Computed values

Rh [Fm-3m], in tension along [221], other stresses relaxed; DFT-PBEsol (remark: the same calculation in r2SCAN missed its lab check; in r2SCAN an instability sets in before the peak); tensile σ$_{ideal}$ (first true-stress peak) 26.4 GPa
lithium fluoride (LiF) [Fm-3m], in tension along [100], other stresses relaxed; HSE06 on r2SCAN geometries (remark: the same calculation in r2SCAN missed its lab check; in r2SCAN an instability sets in before the peak); tensile σ$_{ideal}$ (estimated at r2SCAN ε$_{peak}$) 5.84 GPa
BeSe [F-43m], in tension along [110], other stresses relaxed; HSE06 on r2SCAN geometries (remark: the same calculation in r2SCAN missed its lab check); tensile σ$_{ideal}$ (estimated at r2SCAN ε$_{peak}$) 16.2 GPa
SiC [P63mc], 6H polytype, in tension along [10-10], other stresses relaxed; DFT-PBEsol (remark: the same calculation in r2SCAN missed its lab check); tensile σ$_{ideal}$ (first true-stress peak) 52.2 GPa
PdSi [Pnma], MnP-type structure, axes b < a < c, in tension along [100], other stresses relaxed; RPBE (remark: the same calculation in r2SCAN missed its lab check; in r2SCAN an instability sets in before the peak); tensile σ$_{ideal}$ (first true-stress peak) 12.8 GPa
chromium silicide (CrSi$_{2}$) [P6$_{2}$22], C40 structure, in tension along [10-10], other stresses relaxed; RPBE (remark: the same calculation in r2SCAN missed its lab check); tensile σ$_{ideal}$ (first true-stress peak) 22.8 GPa
beryllium telluride (BeTe) [F-43m], in tension along [100], other stresses relaxed; RPBE (remark: the same calculation in r2SCAN missed its lab check; in r2SCAN an instability sets in before the peak); tensile σ$_{ideal}$ (first true-stress peak) 22.4 GPa
NbAl$_{3}$ intermetallic [I4/mmm], D022 structure, under a constant hydrostatic pressure of 8 GPa, in tension along [001], other stresses relaxed, stress and strain counted from the hydrostatic state; DFT (r2SCAN) (remark: not checked against measurements; in r2SCAN an instability sets in before the peak); tensile σ$_{ideal}$ (first true-stress peak) 41.5 GPa; ε$_{eng}$ at peak tensile stress 27.5 %
interstitial B at the Σ5 (210)[001] symmetric tilt grain boundary in CsCl-type NiAl, one B atom per 0.37 nm² of boundary, pulled along its normal at 0 K with the lateral lattice held, 88-site bicrystal 5.7 Å across at its narrowest with boundaries 14 Å apart; DFT (r2SCAN) (remark: not checked against measurements; usually a few % past an instability); highest normal stress reached in ideal tensile deformation 19.0 GPa
Cu [Fm-3m], periodically ordered alloy containing 1 Cr_Cu per 16 Cu lattice sites, neutral Cu15Cr cell of symmetry Im-3m, in tension along [110], other stresses relaxed; DFT-PBEsol (remark: not checked against measurements; earlier instabilities weren't tested); tensile σ$_{ideal}$ (first true-stress peak) 5.50 GPa; ε$_{eng}$ at peak tensile stress 7.5 %; solute-induced relative change in the host's ideal strength in tension -3.1 %
aluminum arsenide (AlAs) [F-43m], under a constant hydrostatic pressure of 4 GPa, in tension along [111], other stresses relaxed, stress and strain counted from the hydrostatic state; HSE06 on r2SCAN geometries (remark: not checked against measurements); tensile σ$_{ideal}$ (estimated at r2SCAN ε$_{peak}$) 19.9 GPa
BeO [P63mc], wurtzite structure, in tension along [0001], other stresses relaxed; DFT-PBEsol (remark: the same calculation in r2SCAN missed its lab check); tensile σ$_{ideal}$ (first true-stress peak) 33.5 GPa
ZnTe [F-43m], in tension along [111], other stresses relaxed; DFT (r2SCAN) (remark: this method missed its lab check); tensile σ$_{ideal}$ (first true-stress peak) 7.71 GPa; ideal strength to Young's modulus ratio 0.093
cobalt silicide (CoSi$_{2}$) [Fm-3m], fluorite-type structure, in tension along [211], other stresses relaxed; DFT (r2SCAN) (remark: this method missed its lab check; in r2SCAN an instability sets in before the peak); tensile σ$_{ideal}$ (first true-stress peak) 32.6 GPa; ideal strength to Young's modulus ratio 0.149
BAs [F-43m], under a constant hydrostatic pressure of 8 GPa, in tension along [111], other stresses relaxed, stress and strain counted from the hydrostatic state; HSE06 on r2SCAN geometries (remark: not checked against measurements); tensile σ$_{ideal}$ (estimated at r2SCAN ε$_{peak}$) 40.2 GPa
Ru [P6$_{3}$/mmc], periodically ordered alloy containing 1 Pt_Ru per 16 Ru lattice sites, neutral Ru15Pt cell of symmetry P-6m2, in tension along [0001], other stresses relaxed; RPBE (remark: not checked against measurements; earlier instabilities weren't tested; the pure host has one before its peak); tensile σ$_{ideal}$ (first true-stress peak) 34.4 GPa; ε$_{eng}$ at peak tensile stress 11.1 %; solute-induced relative change in the host's ideal strength in tension -13.7 %